Calculated properties

Calculations on a lithium interstitial defect in In2Te2Se in Cc with r²SCAN+rVV10 yield a lattice volume expansion due to a single lithium interstitial of 14.2 Å³ and a ΔM_tot of the cell on adding one Li atom of 0.00 μ_B. With r²SCAN+rVV10, we obtain for a lithium interstitial defect in Mg2Sn3Se6S2 in P2_13 a lattice volume expansion due to a single lithium interstitial of 10.7 Å³ and a ΔM_tot of the cell on adding one Li atom of 0.00 μ_B. Calculations on interstitial Li in V2Mo2O11 in P-1 with DFT (r2SCAN) yield a lattice volume expansion due to a single lithium interstitial of 6.5 Å³ and a ΔM_tot of the cell on adding one Li atom of 0.00 μ_B.